DFT results

[PBEsol] triclinic Cs2CuNiAs2 [P1, triclinic]: volume = 29.4 Å³/atom
[HSE06] tetragonal RuCo2PtAl4 [P4/mmm, tetragonal]: volume = 12.5 Å³/atom
[PBEsol] monoclinic Ba3SrPd4Te4 [C2, monoclinic]: volume = 27.9 Å³/atom
[r2SCAN] monoclinic Pt2Fe2NiSi2 [Cm, monoclinic]: volume = 12.9 Å³/atom